Simulation summary

| Compound | Space group | Method | Largest atomic moment [μB] | Magnetisation [T] | Lead of parallel spins over the best other order [meV per magnetic atom] |
|---|---|---|---|---|---|
| FeMoO4Cl | P4/nmm | r²SCAN | 3.81 | 0.00 | -27 |